Computed values

Ba3Nb6Si4O26 (P-62m) by r²SCAN => average QTAIM atomic volume of Ba 23.0 Å³, average QTAIM atomic volume of Nb 8.9 Å³, average QTAIM atomic volume of Si 2.8 Å³, average QTAIM atomic volume of O 15.3 Å³
sodium thallium tantalum selenide Na3Tl2TaSe6 (C2/m) by r²SCAN+rVV10 => average QTAIM atomic volume of Na 9.7 Å³, average QTAIM atomic volume of Tl 23.9 Å³, average QTAIM atomic volume of Ta 13.7 Å³, average QTAIM atomic volume of Se 34.0 Å³
C14H18N2OS (P-1) by r²SCAN+rVV10 => average QTAIM atomic volume of C 9.1 Å³, average QTAIM atomic volume of H 6.3 Å³, average QTAIM atomic volume of O 17.8 Å³, average QTAIM atomic volume of N 13.3 Å³, average QTAIM atomic volume of S 31.2 Å³
calcium titanium oxide CaTi4O8 (P-1) by r²SCAN+U => average QTAIM atomic volume of Ca 13.0 Å³, average QTAIM atomic volume of Ti 7.8 Å³, average QTAIM atomic volume of O 15.8 Å³
La-Ru-Sn compound LaRuSn (C2/m) by r²SCAN => average QTAIM atomic volume of La 22.9 Å³, average QTAIM atomic volume of Ru 22.6 Å³, average QTAIM atomic volume of Sn 26.9 Å³
potassium silver carbonate (Pcca) by r²SCAN => average QTAIM atomic volume of K 18.9 Å³, average QTAIM atomic volume of Ag 19.3 Å³, average QTAIM atomic volume of C 3.0 Å³, average QTAIM atomic volume of O 14.9 Å³
Sc-Zn-Al-Sn compound ScZnAlSn (Pmmm) by r²SCAN => average QTAIM atomic volume of Sc 11.8 Å³, average QTAIM atomic volume of Zn 18.1 Å³, average QTAIM atomic volume of Al 17.6 Å³, average QTAIM atomic volume of Sn 26.8 Å³
thallium silver hafnium sulfide TlAg3HfS4 (P-43m) by r²SCAN+rVV10 => average QTAIM atomic volume of Tl 35.2 Å³, average QTAIM atomic volume of Ag 24.2 Å³, average QTAIM atomic volume of Hf 13.7 Å³, average QTAIM atomic volume of S 29.4 Å³
Sr-Co-Sn compound SrCoSn2 (Cmcm) by r²SCAN => average QTAIM atomic volume of Sr 19.9 Å³, average QTAIM atomic volume of Co 17.5 Å³, average QTAIM atomic volume of Sn 28.8 Å³
strontium rhodium palladium antimonide SrRhPdSb2 (P4/nmm) by r²SCAN => average QTAIM atomic volume of Sr 19.2 Å³, average QTAIM atomic volume of Rh 21.9 Å³, average QTAIM atomic volume of Pd 22.8 Å³, average QTAIM atomic volume of Sb 25.1 Å³
potassium cobalt sulfide KCo2S2 (I4/mmm) by r²SCAN => average QTAIM atomic volume of K 19.5 Å³, average QTAIM atomic volume of Co 11.7 Å³, average QTAIM atomic volume of S 24.7 Å³
thallium magnesium nickel oxide Tl4MgNi4O12 (P1) by r²SCAN+U => average QTAIM atomic volume of Tl 15.7 Å³, average QTAIM atomic volume of Mg 4.7 Å³, average QTAIM atomic volume of Ni 9.0 Å³, average QTAIM atomic volume of O 11.9 Å³